| formula | system | functional | remark | result |
|---|---|---|---|---|
| unsupported 6-cation-layer (100) slab cleaved from ferroelectric o-ZrO2 (Pca21) | polar axis c, 1×2 cell, bare | LDA on r2SCAN+rVV10 geometries | not checked against measurements | surface energy γ (mean of both faces) 1.74 J/m^2; relative energy ΔE referenced to monoclinic P21/c bulk 505.3 meV per cation; energy of the parent bulk crystal relative to the bulk monoclinic (P21/c) phase 40.1 meV per cation; magnitude of the vacuum-level step across the film 0.00 eV |
| unsupported 6-cation-layer (001) slab cleaved from ferroelectric o-HfO2 (Pca21) | polar axis c, 1×2 cell, with 2 × (OH⁻ added on the positive face and H⁺ added on the negative face) per 52 Å² cell | r2SCAN+rVV10 | not checked against measurements | surface energy γ (mean of both faces, relative to the crystal and free H2O at 0 K) 1.48 J/m^2; formation energy relative to monoclinic P21/c bulk and gas-phase H2O at 0 K 447.5 meV per cation; energy of the parent bulk crystal relative to the bulk monoclinic (P21/c) phase 44.8 meV per cation |
| isolated slab with 6 metal-atom layers built from bulk P21/c Hf0.5Zr0.5O2 in the (100) orientation | Hf and Zr in alternate planes, at +1.5% biaxial strain, bare | LDA on r2SCAN+rVV10 geometries | not checked against measurements | surface energy γ (mean of both faces, relative to the equally strained crystal) 1.85 J/m^2; energy relative to the unstrained bulk monoclinic (P21/c) phase 583.9 meV per cation; ΔE_bulk of the parent crystal at the same strain vs. the strain-free m-phase (P21/c) 38.6 meV per cation; magnitude of the vacuum-level step across the film 0.00 eV |